First-principles data

| crystal | symmetry | case | theory | me* [m0] |
|---|---|---|---|---|
| CaPAsO6 | #149 | using the CaSbAsO6 cell parameters | revTPSS | 0.45 |